Calculated properties

Compound; Space group; Case; Method; Result
dolomite calcium magnesium dicarbonate; R-3; Pm-for-Ca substitution (Pm_Ca), under the most favorable growth conditions for the defect; r2SCAN with HSE06 band edges; "formation energy at the VBM for charge state +1 -2.92 eV; formation energy at the VBM for charge state 0 2.34 eV; formation energy at the VBM for charge state -1 7.99 eV; formation energy at the VBM for charge state -2 14.62 eV; formation energy at the VBM for charge state -3 21.55 eV"
tetragonal AgCuAl₂S₄; I-42m; Mn-for-Cu substitution (Mn_Cu), under the most favorable growth conditions for the defect; r2SCAN with HSE06 band edges; "formation energy at the VBM for charge state 0 1.65 eV; formation energy at the VBM for charge state -1 4.27 eV; formation energy at the VBM for charge state -2 7.10 eV; formation energy at the VBM for charge state -3 10.28 eV"
orthorhombic CsNbB₂O₆; Pmn2₁; B vacancy (V_B), under the most favorable growth conditions for the defect; r2SCAN with HSE06 band edges; "formation energy at the VBM for charge state +3 -0.19 eV; formation energy at the VBM for charge state +2 0.74 eV; formation energy at the VBM for charge state +1 1.92 eV; formation energy at the VBM for charge state 0 4.20 eV; formation energy at the VBM for charge state -1 5.96 eV; formation energy at the VBM for charge state -2 9.46 eV"
tetragonal Cd₂SnSiP₄; I-4; As-for-Si substitution (As_Si), under the most favorable growth conditions for the defect; r2SCAN with HSE06 band edges; "formation energy at the VBM for charge state +1 0.26 eV; formation energy at the VBM for charge state 0 1.62 eV; formation energy at the VBM for charge state -1 3.33 eV"